rhombohedral Co3IrSi4 [R3]; DFT-r2SCAN; ΔH_f: -0.51 eV/atom
Sc2GaAlN4 [P2/m]; TM (remark: doubtful: it includes the strain energy of another functional's geometry); ΔH_f: -1.32 eV/atom
monoclinic PtS2SnTe2 [P2/m]; MS-B86bl (remark: doubtful: it includes the strain energy of another functional's geometry); ΔH_f: -0.29 eV/atom
rhombohedral Br2CaCd [R-3m]; PET-OMAD-S (machine-learned potential); ΔH_f: -1.39 eV/atom
tetragonal Pd2SbSc [I4/mmm]; PET-MAD-S 1.6 (machine-learned potential); ΔH_f: -0.88 eV/atom
LiCuAl2Se4 [I-42m]; DFT-PBEsol; ΔH_f: -0.81 eV/atom
Li2MgCl2Br2 [Cmmm]; DFT-r2SCAN; ΔH_f: -1.96 eV/atom
tetragonal Ag2CdGeS4 [I-4]; r2SCAN+rVV10 (remark: doubtful: it includes the strain energy of another functional's geometry); ΔH_f: -0.48 eV/atom